Formula  Case  Method  Remark  Result
fluorinated (010)-oriented beta-phase Ga2O3, fluorine areal density 11.6×10¹⁴ cm⁻²  ligand transfer F* + AlCl(CH3)2 → Cl* + AlF(CH3)2, which hands Cl to a top Ga atom (originally bonded to 3 F and 2 O; already with 2 Cl in place of as many F), 1.37 nm² slab cell  r2SCAN+rVV10  this method missed its lab check on barriers; a higher saddle may lie on the way; the surface is metastable, as it has a lower form  activation barrier relative to the adsorbed state 0.67 eV; saddle-point energy relative to the separated reactants -1.49 eV
elementary step Al(CH3CH(CH2)CH3)3* + RhCl(CO)2* → Al(CH3CH(CH2)CH3)3Cl* + Rh(CO)2* on RhAl(110) with mixed Al/Rh termination  -  optB88-vdW//rev-vdW-DF2  this method puts whole depositions too far uphill  energy of reaction with all species adsorbed separately -0.48 eV